Computed values

Crystal, Symmetry, Case, Theory, Result
zincblende InSb, -, substitutional P impurity at the Sb site, r2SCAN+rVV10, "net atomic charge of P from Bader analysis, defect charge state 0 -0.92 e"
zinc-blende ZnSe, F-43m, interstitial P, r2SCAN, "net atomic charge of P from Bader analysis, defect charge state +3 0.34 e; net atomic charge of P from Bader analysis, defect charge state +2 0.16 e; net atomic charge of P from Bader analysis, defect charge state +1 -0.04 e; net atomic charge of P from Bader analysis, defect charge state -1 -0.58 e"
As₂Se₃, C2/m, "substitutional P impurity at the As site, 4i site, CN = 3 (Se), mean d = 2.47 Å", r2SCAN+rVV10, "net atomic charge of P from Bader analysis, defect charge state 0 0.35 e; net atomic charge of P from Bader analysis, defect charge state -2 0.17 e; net atomic charge of P from Bader analysis, defect charge state -4 0.13 e"
cubic Y₂O₃, Ia-3, P interstitial defect, r2SCAN, "net atomic charge of P from Bader analysis, defect charge state +5 3.87 e; net atomic charge of P from Bader analysis, defect charge state +3 2.29 e; net atomic charge of P from Bader analysis, defect charge state +1 0.80 e; net atomic charge of P from Bader analysis, defect charge state -1 -0.48 e; net atomic charge of P from Bader analysis, defect charge state -3 -1.75 e"